HSE06 ΔSCF on r2SCAN+rVV10 geometries run on am-SiO2 with a surface OH concentration of 4.1 per nm², N atom (in C16H41HfN4; bonded to 2 C and Hf; N-C 1.46 Å, N-Hf 2.01 Å) of reacted Hf(NEt2)4 (turned into C16H41HfN4 (with H from the slab, on O)), θ = 0.34 nm⁻² (remark: not checked against measurements; one small patch, and a learned potential made the glass; the surface is metastable, as it has a lower form; other products may be lower) finished: core-level N 1s binding-energy shift (relative to N bonded to 2 C and Hf in gaseous Hf(NEt2)4) = 0.26 eV